First-principles data

Q: What does PET-OMat-S (machine-learned potential) give for ordered Sn<sub>0.25</sub>Si<sub>0.75</sub> (Imm2)?
A: The cell volume per atom is 23.8 A^3/atom.